At the MACE-MPA-0 (machine-learned potential) level, SnC2Si5 in Cm shows a bulk elastic modulus of 98 GPa.
At the PET-OMat-S (machine-learned potential) level, VInO3 in R32 shows a bulk elastic modulus of 172 GPa.
At the PBEsol level, SnSi2GeO8 in P1 shows a bulk elastic modulus of 12 GPa.
At the PBE level, BiSnSr2P2 in P4mm shows a bulk elastic modulus of 41 GPa.
According to PET-MAD-S 1.6+D3(BJ) (machine-learned potential), Pb2MgBr6 in P-31m has a bulk elastic modulus of 33 GPa.
According to PET-MAD-S 1.6 (machine-learned potential), LuN in Fm-3m has a bulk elastic modulus of 166 GPa.
At the PET-MAD-S 1.6 (machine-learned potential) level, Cd3ZnSe2STe in Pm shows a bulk elastic modulus of 49 GPa.
At the PBEsol level, MoTaC2 in P-6m2 shows a bulk elastic modulus of 337 GPa.
According to PET-OMAD-S+D3(BJ) (machine-learned potential), Mg4AsBr3Cl2 in P-62m has a bulk elastic modulus of 35 GPa.
According to PET-OMat-S (machine-learned potential), Si4GeC3 in P-43m has a bulk elastic modulus of 155 GPa.
At the PET-MAD-S 1.6 (machine-learned potential) level, SnBeAs2 in R3m shows a bulk elastic modulus of 62 GPa.
At the PET-OMat-S (machine-learned potential) level, Pb4AuRh in I422 shows a bulk elastic modulus of 61 GPa.